Simulation summary

MoVSeTe3 (P3m1) by rev-vdW-DF2 => spin polarization ratio near the Fermi energy -17.26 %, maximum site-projected spin moment 0.821 μB
Hf3SSe5 (R3), nanosheet, 1-layer by optB88-vdW => ionization energy 6.01 eV
Sc2InAl3Mg3O12 (Cm) by DFT (r2SCAN) => crystallographic density Dx 3.994 g cm⁻³, mean nearest-neighbour (NN) spacing 1.930 Å, length of lattice vector a 5.639 Å, lattice parameter b 9.768 Å, c-axis lattice parameter 8.522 Å, cell angle beta (conventional cell) 102.7 deg
(110) CoMnVTi surface (P4mm), 6.2-Å-thick slab by DFT (PBE) => mean nearest-neighbour (NN) spacing 2.432 Å, film thickness (nucleus to nucleus) 4.423 Å, shortest interatomic contact 2.363 Å
(110) B2 MoW surface (Pm-3m), 8.9-Å-thick slab by DFT (LDA) => electronic DOS in a window of about ±0.2 eV centered on the Fermi energy 0.808 states/eV per atom
(11-20) AlGaN2 surface (P3m1), 4.7-Å-thick slab by DFT (PBEsol) => surface energy γ 2.24 J m⁻²
AuCu3-type YIn3 (Pm-3m) by PET-OMAD-S (machine-learned potential) => enthalpy of formation -0.49 eV per atom
GeSb2S4 (R3m), neutral interstitial O, 28-atom supercell, referenced to the pure elements by DFT (LDA) (remark: doubtful: it includes the strain energy of another functional's geometry) => defect formation enthalpy ΔHf -1.79 eV
InSb-IV (Cmcm) by DFT (PBEsol) => electronic DOS in a window of about ±0.4 eV centered on the Fermi energy 0.370 states/eV per atom
GaIn4Sb3As2 (Cm) by SCAN (remark: doubtful: it includes the strain energy of another functional's geometry) => ΔH_mix relative to In4GaAs5 (Imm2) and In4GaSb5 (Imm2) 24.50 meV per atom
B6O (R-3m), O-site N, doped with 12.5% nitrogen by DFT (r2SCAN) => calculated maximum bandgap in the neighbourhood of the Fermi energy 1.046 eV, calculated energy gap between occupied and unoccupied states 0.268 eV
Zn2InCd3Pt2 (I4mm) by DFT (PBEsol) => cell volume per atom 17.5 Å³/atom
(11-20) PbCoMn surface (P6_3/mmc), 6.7-Å-thick slab by DFT (PBE) => surface energy γ 0.91 J m⁻²
(010) MoTiP2 surface (Imm2), 9.9-Å-thick slab by DFT (PBE) => WF 4.60 eV
(110) zinc-blende InN surface, 3.5-Å-thick slab by DFT (PBE) (remark: doubtful: it includes the strain energy of another functional's geometry) => surface energy γ 1.09 J m⁻²
anhydrite (CaSO4) (Cmcm), (100)-oriented surface, 3.5-Å-thick slab by DFT (PBEsol) => ionization energy 7.16 eV